Calculated properties

compound  symmetry  functional  calculated electronic band gap [eV]  experiment
orthorhombic NbBeB  Pmma, #51  r2SCAN  0.00  -
orthorhombic BaAu2GeSe4  I222, #23  HSE06  1.04  -
rhombohedral YCl3  R-3c, #167  HSE06  5.89  -
ZrCu4Al8  I4/mmm  PBE  0.00  -
orthorhombic KCuSnSe3  P2221, #17  HSE06  1.25  KCuSnSe3 (C2/c): band gap = 1.04 eV
cubic Cs2NaLaBr6  -  PBEsol  4.10  -
orthorhombic PtSnS  Pca21, #29  HSE06 with spin-orbit coupling  1.03  -
trigonal CaZn2P2  P-3m1, #164  DD-RSH-CAM with spin-orbit coupling  1.59  -
rhombohedral Sc2TiSb3  R-3m, #166  PBE  0.00  -
monoclinic K2Hg3Sn2F12  C2/m, #12  HSE06  3.25  -
trigonal CaMg2OsH8  P-3m1, #164  HSE06  4.07  -
monoclinic Li4MoO5  Cc, #9  r2SCAN  2.96  -
trigonal Ba2AuN  P-3m1, #164  G0W0 with spin-orbit coupling  0.96  -
BaPtBi  P-6m2  PBEsol  0.00  -
rhombohedral Bi2GeTeSe3  R3m, #160  HSE06  0.72  -
tetragonal LiGaSnSe4  I-4, #82  DD-r2SCANH with spin-orbit coupling  2.57  -
orthorhombic ZnSO4  Cmcm, #63  HSE06  5.96  -
Ac2Zr3O9  P-1  HSE06  5.34  -
orthorhombic Rb6CdBr8F32  P222, #16  HSE06  4.64  -
tetragonal CaCl2F8  I422, #97  HSE06  5.31  -
orthorhombic LiAgBr2  Pmn21, #31  HSE06  3.47  -
MoO3·2H2O  P21  r2SCAN+rVV10  2.61  -
tetragonal CeRuP  I41md, #109  PBE  0.00  -
rhombohedral Y2GeBr2  R-3m, #166  r2SCAN+D4  0.41  -